Computed values

bilayer of BiTeI (Te-Bi-I from the bottom) in AbC AbC stacking, anion positions in capital letters, lowest atomic plane first | DFT-LDA (remark: not checked against measurements) | valence band maximum with respect to the top-surface vacuum level -5.929 eV | vacuum-aligned CBM (top-side vacuum reference) -4.764 eV
additional cobalt atom in the amorphous Ge2As3Se5 matrix, charge state q = +2, electron chemical potential at midgap, average over the cells' most stable sites | PBEsol on r2SCAN geometries (remark: not checked against measurements; a learned potential made the glass; the guest binds to a flaw of the glass in some cells) | solution energy with respect to elemental bulk Co 0.77 eV | solution energy relative to an isolated Co atom -5.05 eV
a-Ga-Zn-O (cation ratio Ga:Zn = 1:2), O atom (bonded to 1 Ga and 2 Zn; 2.52 Å from the defect) at an O vacancy (charge 0; the missing O was bonded to 4 Zn; nearest metals Zn at 1.7 Å, Zn at 1.8 Å, Zn at 2.0 Å, Zn at 3.1 Å and Zn at 3.3 Å) | r2SCAN meta-GGA (remark: not checked against measurements; a learned potential made the glass; with the core hole its sign may differ) | initial-state chemical shift of the O 1s binding energy from its mean in the defect-free film -0.44 eV | initial-state O 1s core-level shift (CLS) from the same atom's binding energy in the pristine structure -0.21 eV
amorphous Si3N4 slab bearing 4.3 NH2 and 4.3 NH per square nanometer of surface, etch step (*N)3SiF + HCl(g) → (*N)2SiClF + *NH (HCl breaking the Si-N back bond), cleavage of the 1.74 Å bond of the Si initially coordinated by F at 1.61 Å and N at 1.74, 1.74 and 1.75 Å, cell area 1.16 nm² | HSE06-D3(BJ)//r2SCAN+rVV10 with a CCSD(T) cluster correction (remark: r2SCAN+rVV10 missed its lab check on barriers; a higher saddle may lie on the way; its edge-sharing tetrahedra may be unusually reactive; one patch of a glass that a learned potential made; one site of one small amorphous model; the saddle covers only a later part of the step; the surface is metastable, as it has a lower form) | transition-state energy relative to the separated reactants 1.46 eV